Simulation summary

[r2SCAN+rVV10 with HSE06 band edges] BBiS4Sn (P21, no. 4), vacancy on the S sublattice (VS), site 2a at 0.1 0.48 0.92, in the growth that favours it most (remark: further charges may be stable): formation energy with Fermi level at valence band top (charge +2) = -0.17 eV, formation energy with Fermi level at valence band top (charge +1) = 0.58 eV, formation energy with Fermi level at valence band top (charge 0) = 1.40 eV
[HSE06 hybrid DFT] beta-gallia, F-Zn pair (FO–ZnGa): binding energy (positive if they attract) (F_O(+1) + Zn_Ga(0) → F_O–Zn_Ga(+1)) = 0.44 eV, binding energy (positive if they attract) (F_O(+1) + Zn_Ga(-1) → F_O–Zn_Ga(0)) = 0.88 eV
[HSE06 hybrid DFT] RhSnS (P21/c), P on S's site: transition level above valence band (0/-1) = 0.00 eV, transition level below conduction band (0/-1) = 0.55 eV
[r2SCAN+rVV10] dysprosium monoantimonide (DySb) (Fm-3m, no. 225), (111) face, a half-occupied layer of Sb termination above Dy: tensile surface stress averaged over directions = -0.2 N/m
[r2SCAN with HSE06 band edges] ordered In0.25Ga0.75N (P-43m, no. 215), vacancy on the N sublattice (VN): zero phonon line (electron capture at charge +2) = 1.85 eV, relaxation energy (electron capture at charge +2) = 0.65 eV, mean phonon energy (electron capture at charge +2) = 36 meV, lower bound on the Huang Rhys factor (electron capture at charge +2) = 17.9, classical barrier to nonradiative capture (electron capture at charge +2) = 0.55 eV, emission peak if radiative (electron capture at charge +2) = 1.20 eV
[r2SCAN meta-GGA] YbPd2Ge2 (I4/mmm), (101) surface, ending in Yb over Pd: work function = 2.7 eV
[r2SCAN+U] NaCo2Mo2O10H3 (C2/m), (110) surface, ending in Na (out of NaCoH) over O, from the bulk band edges: electron affinity = 2.4 eV
[r2SCAN+rVV10] CrS4V (C2, no. 5): site moments (Cr) = 2.50 μB, site moments (V) = 0.45 μB
[r2SCAN with HSE06 band edges] Cu2O2Sr (I41/amd, no. 141), interstitial Sr (Sr_i) (remark: further charges may be stable): unpaired electrons (charge +2) = 0.00, unpaired electrons (charge +1) = 1, unpaired electrons (charge 0) = 0.00
[r2SCAN+rVV10] (311)-oriented rock-salt germanium(II) telluride surface, a half-occupied layer of Te termination above Ge, from the bulk band edges: electron affinity = 4.3 eV [experimental value: GeTe (R3m): electron affinity 4.2 eV (2e+20 carriers per cm³, from Al-Al2O3-GeTe junction, tunnelling)]
[r2SCAN+rVV10] CsNbOBr4 (C2): energy above hull = 14 meV/atom, cohesive energy = 4.06 eV/atom, density = 4.52 g/cm³
[r2SCAN with HSE06 band edges] Be5Te3Se2 (I-4m2), I on Te's site, site 4f at 0 0.5 0.64, in the growth that favours it most: formation energy with Fermi level at valence band top (charge +1) = -0.07 eV, formation energy with Fermi level at valence band top (charge -1) = 4.47 eV